alpha-Al2O3 (R-3c), Hf on Al's site next to a vacancy of O, charge -3 | r²SCAN (remark: such values missed their lab check) | initial-state chemical shift of the oxygen 1s binding energy for one atom 3.2 Å from the centre of the defect, referenced to the perfect lattice: -1.04 eV | initial-state chemical shift of the oxygen 1s binding energy for one atom 3.3 Å from the centre of the defect, referenced to the perfect lattice: -2.04 eV | initial-state O 1s ΔBE referenced to the defect-free host (1 atom, distance to defect center 3.5 Å, algebraic minimum over 2 nonequivalent sites at that distance): -1.35 eV | average initial-state O 1s core-level shift (CLS, binding-energy scale) from pristine bulk for 2 atoms in the shell 3.5 Å from the defect center, higher in value of the shell's 2 environments: -0.99 eV | initial-state chemical shift of the oxygen 1s binding energy for one atom 4.5 Å from the centre of the defect, referenced to the perfect lattice: -1.82 eV
monoclinic HfO2 (P21/c), Zr on Hf's site next to interstitial Li, charge +1 | r²SCAN (remark: such values missed their lab check) | initial-state chemical shift of the oxygen 1s binding energy for one atom 1.3 Å from the centre of the defect, referenced to the perfect lattice: 0.38 eV | initial-state chemical shift of the oxygen 1s binding energy for one atom 1.5 Å from the centre of the defect, referenced to the perfect lattice: 0.28 eV | initial-state chemical shift of the oxygen 1s binding energy for one atom 2.3 Å from the centre of the defect, referenced to the perfect lattice: 0.23 eV | initial-state chemical shift of the oxygen 1s binding energy for one atom 2.5 Å from the centre of the defect, referenced to the perfect lattice: 0.23 eV | initial-state chemical shift of the oxygen 1s binding energy for one atom 2.6 Å from the centre of the defect, referenced to the perfect lattice: 0.34 eV | initial-state chemical shift of the oxygen 1s binding energy for one atom 3.0 Å from the centre of the defect, referenced to the perfect lattice: 0.24 eV
zincite (zinc(II) oxide), complex of substitutional Li on the Zn site and interstitial Li, charge 0 | r²SCAN (remark: such values missed their lab check) | O 1s binding-energy shift from the defect-free crystal in the initial-state approximation (average of 2 atoms 1.7 Å from the defect center): -0.29 eV | O 1s binding-energy shift from the defect-free crystal in the initial-state approximation (average of 2 atoms 2.3 Å from the defect center): -0.69 eV | initial-state chemical shift of the oxygen 1s binding energy for one atom 3.0 Å from the centre of the defect, referenced to the perfect lattice: 0.14 eV | initial-state chemical shift of the oxygen 1s binding energy for one atom 3.6 Å from the centre of the defect, referenced to the perfect lattice: 0.06 eV | initial-state chemical shift of the oxygen 1s binding energy for one atom 3.7 Å from the centre of the defect, referenced to the perfect lattice: 0.07 eV
β-gallia, complex of substitutional Ti on the Ga site and substitutional Zn on the Ga site, charge 0, on the Ga site with 6 O at 1.94 to 2.07 Å | r²SCAN (remark: such values missed their lab check) | initial-state chemical shift of the oxygen 1s binding energy for one atom 1.3 Å from the centre of the defect, referenced to the perfect lattice: 0.46 eV | initial-state chemical shift of the oxygen 1s binding energy for one atom 1.5 Å from the centre of the defect, referenced to the perfect lattice: -0.10 eV | initial-state O 1s core-level binding energy shift relative to pristine bulk for an atom 2.5 Å from the defect center (3rd highest value among 3 inequivalent site types at that distance): -0.35 eV | oxygen 1s initial-state chemical shift in binding energy, referenced to the perfect lattice, for the atom with the 2nd highest value among 3 distinct kinds lying 2.5 Å from the centre of the defect: -0.24 eV | initial-state O 1s ΔBE referenced to the defect-free host (1 atom, distance to defect center 2.5 Å, algebraic maximum over 3 nonequivalent sites at that distance): 0.43 eV | initial-state chemical shift of the oxygen 1s binding energy for one atom 2.6 Å from the centre of the defect, referenced to the perfect lattice: 0.07 eV
hafnium orthosilicate (HfSiO₄) (I4₁/amd, tetragonal), complex of substitutional F on the O site and substitutional Y on the Hf site, charge 0 | r²SCAN (remark: such values missed their lab check) | initial-state chemical shift of the oxygen 1s binding energy for one atom 2.2 Å from the centre of the defect, referenced to the perfect lattice: -0.16 eV | O 1s binding-energy shift from the defect-free crystal in the initial-state approximation (average of 2 atoms 2.4 Å from the defect center): -0.33 eV | O 1s binding-energy shift from the defect-free crystal in the initial-state approximation (average of 2 atoms 2.5 Å from the defect center): -0.46 eV | initial-state chemical shift of the silicon 2p binding energy for one atom 2.8 Å from the centre of the defect, referenced to the perfect lattice: 0.87 eV | O 1s binding-energy shift from the defect-free crystal in the initial-state approximation (average of 2 atoms 3.2 Å from the defect center): -0.34 eV | O 1s binding-energy shift from the defect-free crystal in the initial-state approximation (average of 2 atoms 3.3 Å from the defect center): 0.17 eV
m-zirconium oxide, complex of substitutional Ti on the Zr site and the O self-interstitial, charge -2 | r²SCAN (remark: such values missed their lab check) | initial-state chemical shift of the oxygen 1s binding energy for one atom 1.4 Å from the centre of the defect, referenced to the perfect lattice: -0.45 eV | initial-state chemical shift of the oxygen 1s binding energy for one atom 1.7 Å from the centre of the defect, referenced to the perfect lattice: -1.13 eV | initial-state chemical shift of the oxygen 1s binding energy for one atom 2.0 Å from the centre of the defect, referenced to the perfect lattice: -0.28 eV | initial-state chemical shift of the oxygen 1s binding energy for one atom 2.1 Å from the centre of the defect, referenced to the perfect lattice: -0.02 eV | initial-state chemical shift of the oxygen 1s binding energy for one atom 2.3 Å from the centre of the defect, referenced to the perfect lattice: -0.62 eV | initial-state chemical shift of the oxygen 1s binding energy for one atom 2.9 Å from the centre of the defect, referenced to the perfect lattice: -0.51 eV
bixbyite In2O3 (Ia-3), Ga on In's site next to Hf on In's site, charge +1, on the In site with 6 O at 2.18 Å and the In site with 6 O at 2.13 to 2.23 Å | r²SCAN (remark: such values missed their lab check) | initial-state chemical shift of the oxygen 1s binding energy for one atom 0.8 Å from the centre of the defect, referenced to the perfect lattice: 0.34 eV | initial-state O 1s core-level binding energy shift relative to pristine bulk for an atom 2.5 Å from the defect center (3rd highest value among 3 inequivalent site types at that distance): 0.26 eV | oxygen 1s initial-state chemical shift in binding energy, referenced to the perfect lattice, for the atom with the 2nd highest value among 3 distinct kinds lying 2.5 Å from the centre of the defect: 0.40 eV | initial-state O 1s ΔBE referenced to the defect-free host (1 atom, distance to defect center 2.5 Å, algebraic maximum over 3 nonequivalent sites at that distance): 0.50 eV | initial-state chemical shift of the oxygen 1s binding energy for one atom 2.6 Å from the centre of the defect, referenced to the perfect lattice: 0.24 eV | initial-state chemical shift of the oxygen 1s binding energy for one atom 2.9 Å from the centre of the defect, referenced to the perfect lattice: 0.30 eV
hafnium zirconate (HfZrO₄) (Pc, monoclinic), complex of substitutional C on the O site and substitutional Ta on the Hf site, polar orthorhombic phase, Hf and Zr in alternate (001) planes, charge +3, on the O site with 2 Hf at 2.04 to 2.13 Å and 1 Zr at 2.17 Å | r²SCAN (remark: such values missed their lab check) | initial-state O 1s core-level binding energy shift relative to pristine bulk for an atom 3.2 Å from the defect center (3rd highest value among 3 inequivalent site types at that distance): 0.41 eV | oxygen 1s initial-state chemical shift in binding energy, referenced to the perfect lattice, for the atom with the 2nd highest value among 3 distinct kinds lying 3.2 Å from the centre of the defect: 0.47 eV | initial-state O 1s ΔBE referenced to the defect-free host (1 atom, distance to defect center 3.2 Å, algebraic maximum over 3 nonequivalent sites at that distance): 0.88 eV | initial-state chemical shift of the oxygen 1s binding energy for one atom 3.4 Å from the centre of the defect, referenced to the perfect lattice: 0.48 eV | initial-state O 1s ΔBE referenced to the defect-free host (1 atom, distance to defect center 3.5 Å, algebraic minimum over 2 nonequivalent sites at that distance): 0.33 eV | initial-state chemical shift of the oxygen 1s binding energy, referenced to the perfect lattice, for the atom with the higher value of 2 distinct kinds lying 3.5 Å from the centre of the defect: 0.58 eV
rhombohedral lanthanum aluminum oxide, complex of substitutional N on the O site and substitutional Si on the Al site, charge 0 | r²SCAN (remark: such values missed their lab check) | O 1s binding-energy shift from the defect-free crystal in the initial-state approximation (average of 4 atoms 2.1 Å from the defect center): 0.29 eV | initial-state chemical shift of the oxygen 1s binding energy for one atom 2.8 Å from the centre of the defect, referenced to the perfect lattice: 0.25 eV | O 1s binding-energy shift from the defect-free crystal in the initial-state approximation (average of 2 atoms 3.4 Å from the defect center): -0.06 eV | O 1s binding-energy shift from the defect-free crystal in the initial-state approximation (average of 2 atoms 3.5 Å from the defect center): -0.04 eV
zircon-type ZrSiO₄, complex of substitutional Y on the Zr site and interstitial H, charge 0 | r²SCAN (remark: such values missed their lab check) | initial-state chemical shift of the oxygen 1s binding energy for one atom 1.2 Å from the centre of the defect, referenced to the perfect lattice: 1.81 eV | initial-state chemical shift of the oxygen 1s binding energy for one atom 1.8 Å from the centre of the defect, referenced to the perfect lattice: -0.38 eV | initial-state chemical shift of the oxygen 1s binding energy for one atom 2.2 Å from the centre of the defect, referenced to the perfect lattice: -0.33 eV | initial-state chemical shift of the oxygen 1s binding energy for one atom 2.3 Å from the centre of the defect, referenced to the perfect lattice: -0.07 eV | initial-state chemical shift of the silicon 2p binding energy for one atom 2.3 Å from the centre of the defect, referenced to the perfect lattice: 0.41 eV | initial-state chemical shift of the silicon 2p binding energy for one atom 2.8 Å from the centre of the defect, referenced to the perfect lattice: -0.08 eV
α-quartz GeO2 (P3121), Hf on Ge's site next to interstitial H, charge +1 | r²SCAN (remark: such values missed their lab check) | initial-state chemical shift of the oxygen 1s binding energy for one atom 3.0 Å from the centre of the defect, referenced to the perfect lattice: 0.66 eV | initial-state chemical shift of the oxygen 1s binding energy for one atom 3.2 Å from the centre of the defect, referenced to the perfect lattice: 1.07 eV | initial-state chemical shift of the oxygen 1s binding energy for one atom 3.4 Å from the centre of the defect, referenced to the perfect lattice: 0.90 eV | initial-state chemical shift of the germanium 2p binding energy for one atom 3.5 Å from the centre of the defect, referenced to the perfect lattice: 0.74 eV | initial-state chemical shift of the oxygen 1s binding energy for one atom 3.6 Å from the centre of the defect, referenced to the perfect lattice: 0.79 eV | initial-state chemical shift of the germanium 2p binding energy for one atom 3.7 Å from the centre of the defect, referenced to the perfect lattice: 0.74 eV
A-lanthanum(III) oxide, complex of substitutional Al on the La site and an O monovacancy, charge 0, on the O site with 4 La at 2.37 to 2.45 Å | r²SCAN (remark: such values missed their lab check) | initial-state chemical shift of the oxygen 1s binding energy for one atom 2.2 Å from the centre of the defect, referenced to the perfect lattice: 0.21 eV | O 1s binding-energy shift from the defect-free crystal in the initial-state approximation (average of 2 atoms 2.6 Å from the defect center): 0.06 eV | O 1s BE(defective) − BE(pristine), initial state only, 2-atom mean for the lower-valued of 2 kinds of site at 3.3 Å from the defect centre: -0.32 eV | average initial-state O 1s core-level shift (CLS, binding-energy scale) from pristine bulk for 2 atoms in the shell 3.3 Å from the defect center, higher in value of the shell's 2 environments: 0.10 eV | initial-state chemical shift of the oxygen 1s binding energy for one atom 3.8 Å from the centre of the defect, referenced to the perfect lattice: 0.12 eV | initial-state chemical shift of the oxygen 1s binding energy for one atom 4.4 Å from the centre of the defect, referenced to the perfect lattice: -0.31 eV